Simulation summary

Calculations on a Ga atom (bonded to 4 O; 3.34 Å from the defect) at interstitial H (charge -1; as H on metal; nearest metals Ga at 1.6 Å, In at 2.8 Å, In at 3.1 Å, In at 3.3 Å and Ga at 3.3 Å) in amorphous multicomponent oxide with In, Ga and Zn cations in a mole ratio of 4:1:1 with LAK on r2SCAN geometries (remark: such values missed their lab check; a learned potential made the glass; usually not the lowest form at this charge) yield a ⁷¹Ga quadrupole coupling constant (C_Q) of -25.9 MHz.
With r²SCAN, we obtain for an In atom (bonded to 6 O; 3.05 Å from the defect) at an O vacancy holding two H (charge +2; as one H on metal and a hydroxyl; the missing O was bonded to 4 In; nearest metals In at 1.9 Å, In at 2.0 Å, In at 2.4 Å, In at 2.6 Å and In at 3.3 Å) in non-crystalline In-Zn oxide of metal composition In:Zn = 2:1 (remark: not checked against measurements; a learned potential made the glass; includes a lasting rearrangement of the glass; without the cell's charged background, about 0.2 eV higher per unit of positive charge; with the core hole its sign may differ) an initial-state indium 1s core-electron binding energy minus its mean value in the film without defects of 0.10 eV and an In 1s binding energy shift in the initial-state approximation, relative to the same atom without the defect of 0.17 eV.
With LDA, we obtain for a BaTiO3–BaSnO3 perovskite superlattice with (111) orientation (period of 3 + 1 cation planes, relaxed to zero stress, R-3m, pseudocubic frame with a ≤ b ≤ c) (remark: the same calculation in PBEsol on the r2SCAN+rVV10 structure missed its lab check) an optical dielectric constant along the a axis of 5.92, a b-axis optical permittivity of 5.92 and an optical permittivity ε∞ along c of 5.92.
Calculations on Cl on O's site next to Ta on Zr's site in monoclinic ZrO2 [P21/c] (charge -1, spin 1/2, on the O site with 3 Zr at a mean 2.09 Å, about C1 symmetry, nucleus: O with 3 Zr at 2.12 to 2.18 Å and 1 Ta at 2.19 Å, 2.19 Å from the atom with the most spin) with r2SCAN on HSE06 geometries (remark: this charge is never the stable one; in a test radical the isotropic part was over 25% off the all-electron value) yield an isotropic hyperfine interaction with the oxygen-17 nucleus of -6.52 MHz and an A_dip(¹⁷O) (A∥ = A_iso + 2A_dip) of -5.52 MHz.
With rev-vdW-DF2, we obtain for the reaction Ti(CH3CH(CH3)O)3(CH3C(CH3)O)* → Ti(CH3CH(CH3)O)3* + CH3C(CH3)O* on Si/Ti-terminated C54-TiSi2(131) (axes a < b < c) (remark: this method missed its lab check) an activation energy from the adsorbed reactant of 0.77 eV.
With r2SCAN molecular dynamics, we obtain for one impact of a neutral 50 eV Ar atom on α-quartz SiO2(0001) with 9.7 geminal silanols per nm² after substituting Cl for 6.3 OH per nm² (θi = 0°, aimed at a spot 0.1 Å from the highest-lying Si atom, trajectory line 1.97 Å from Cl lying 2.7 Å above the top and 1.32 Å from H lying 1.7 Å above the top, T = 0 K, depth counted down from the host's highest atom, negative above it) (remark: one trajectory, not a mean) a distance between the projectile and the closest atom at time 493.9 fs of 4.05 Å.
With r²SCAN, we obtain for cleavage along a (111) plane doped with P at Rh sites in Rh [Fm-3m, No. 225] (Γ_P = 4.0 nm⁻² (1 per 4 primitive 2D cells), cell charge q = 0, cut between atomic planes spaced by 2.19 Å, post-cleavage state with P on the geometry-optimized surface) a partial charge on phosphorus from Bader analysis of 0.01 e, a shortest phosphorus-rhodium distance of 2.335 Å and a signed perpendicular distance Δz of P above the outermost atom of the host of -0.18 Å.
With r²SCAN, we obtain for As on S's site at the intrinsic stacking fault on (111) in ZnS [F-43m] (charge -1) an arsenic Bader net charge at the nearest site to the fault plane of -0.85 e, a distance between arsenic and its closest atom, for As on the site nearest the fault plane of 2.337 Å, a Bader charge of As far from the fault of -0.84 e and a distance between As and its closest neighboring atom, far from the fault of 2.333 Å.